A Si atom (in Cl5Si2; bonded to 2 Cl and Si, and to 3 O of the surface) of reacted Si2Cl6 (split into Cl5Si2 (on Al and O) and Cl (on Al)) on clean α-Al2O3(0001) (θ = 0.73 nm⁻²) was studied in PBEsol ΔSCF on r2SCAN+rVV10 geometries (remark: not checked against measurements; other products may be lower), where its chemical shift ΔE_b of the silicon 2p3/2 binding energy relative to silicon bonded to 3 chlorine atoms and to silicon in Si2Cl6 vapour equals -1.38 eV.
Within HSE06 ΔSCF on r2SCAN+rVV10 geometries, a Si atom (in a molecule with no bond to the surface; bonded to N and 3 C; one of 2 alike) of intact adsorbed SiMe3(NHSiMe3) on α-cristobalite SiO2(101) with 4.9 single silanols per nm² (coverage 0.61 per nm²) (remark: not checked against measurements) is found to have a core-level Si 2p3/2 binding-energy shift (relative to Si bonded to N and 3 C in gaseous SiMe3(NHSiMe3)) of 0.08 eV.
Within r2SCAN ΔSCF on r2SCAN+rVV10 geometries, a Si atom (bonded to 3 H and N) of intact adsorbed SiH3(NMe2) on bare Si(100), with buckled dimers (p(2×2)) (coverage 0.85 per nm²) (remark: not checked against measurements; at best metastable, as a reacted form is lower) is found to have a core-level Si 2p3/2 binding-energy shift (relative to Si bonded to 3 H and N in gaseous SiH3(NMe2)) of -0.46 eV, an initial-state part of the Si 2p3/2 shift (relative to Si bonded to 3 H and N in gaseous SiH3(NMe2)) of 1.87 eV and a final-state (screening) part of the Si 2p3/2 shift (relative to Si bonded to 3 H and N in gaseous SiH3(NMe2)) of -2.33 eV.
Within r2SCAN ΔSCF on r2SCAN+rVV10 geometries, a Si atom (in Cl4Si2; bonded to 2 Cl and Si, and to O of the surface) of reacted Si2Cl6 (split into Cl4Si2 (on O and Ru) and 2 × Cl (on Ru)) on Ru(0001), with a quarter layer of O in hcp hollows (2×2) (coverage 0.99 per nm²) (remark: not checked against measurements; other products may be lower) is found to have a Si 2p3/2 core-level shift relative to Si bonded to 3 Cl and one Si in gas-phase Si2Cl6 after adding the work function of the adsorbate-free surface of -2.57 eV, an initial-state Si 2p3/2 CLS vs Si bonded to 3 Cl and Si in Si2Cl6(g), with the adsorbate-free surface work function Φ added of -0.36 eV and a core-hole relaxation part of the work-function-corrected ΔE_B(Si 2p3/2) w.r.t. Si attached to 3 Cl and Si in gas-phase Si2Cl6 (adsorbate-free surface's φ added) of -2.21 eV.
A Si atom (in Cl5Si2; bonded to 3 Cl and Si) of reacted Si2Cl6 (split into Cl5Si2 (on O) and Cl (with no bond to the surface)) on amorphous HfO2 surface at a coverage of 6.7 OH per nm² (θ = 0.84 nm⁻²) was studied in PBEsol ΔSCF on r2SCAN+rVV10 geometries (remark: not checked against measurements; one small patch, and a learned potential made the glass; other products may be lower), where its chemical shift ΔE_b of the silicon 2p3/2 binding energy relative to silicon bonded to 3 chlorine atoms and to silicon in Si2Cl6 vapour equals -1.79 eV.
A Si atom (bonded to H and 3 Cl, and to O and Ir of the surface) of intact adsorbed SiHCl3 on (2×2)-O_fcc/Ir(111) at θ_O = 0.25 (θ = 0.98 nm⁻²) was studied in RPBE ΔSCF on r2SCAN+rVV10 geometries (remark: not checked against measurements; partly dissociated, with a bond stretched by over 18%; at best metastable, as a reacted form is lower), where its work-function-corrected Si 2p3/2 binding-energy shift (φ of the adsorbate-free surface added) relative to Si coordinated by H and 3 Cl in the free SiHCl3 molecule equals -2.81 eV.